First-principles data

Ir(CH2CHCH2)3* + O* → Ir(CH2CHCH2)2(CH2CHCH)* + OH* on Ir(111) (7.4 O/nm² precoverage), slab area 1.61 × 10⁻¹⁴ cm² per cell; r2SCAN+rVV10//rev-vdW-DF2 (remark: the same calculation in rev-vdW-DF2 missed its lab check on clean surfaces' barriers; the barrier may be far too high, as the path may not begin at the reactant's lowest pose; it binds differently on the clean surface; the clean surface's cell may differ in width); TS energy shift, covered minus clean surface, gas-referenced: 1.28 eV
CH3CH(CH3)OH* dissociating to CH3C(CH3)OH* + H* on Ru(0001) at 1.9 chd/nm², 1.59 nm² cell, chd: 1,3-cyclohexadiene; optB88-vdW//rev-vdW-DF2 (remark: the same calculation in rev-vdW-DF2 missed its lab check on clean surfaces' barriers; the clean surface's cell may differ in width); TS energy shift, covered minus clean surface, gas-referenced: 0.11 eV
the reaction Mo(PhEt)2* → Mo(PhEt)* + PhEt* on Mo(321) precovered with 0.6 PhEt per nm², 1.67 nm² cell, PhEt: ethylbenzene; r2SCAN+rVV10//rev-vdW-DF2 (remark: the same calculation in rev-vdW-DF2 missed its lab check on clean surfaces' barriers); TS energy shift, covered minus clean surface, gas-referenced: 0.34 eV
NH3* + Cl* → NH2* + HCl* on Rh(211) (5.6 Cl/nm² precoverage), slab area 1.07 × 10⁻¹⁴ cm² per cell; RPBE//rev-vdW-DF2 (remark: the layer rearranges into a higher form than its reference, and a lower one may exist; the clean surface's value is doubtful); TS energy shift, covered minus clean surface, gas-referenced: 0.72 eV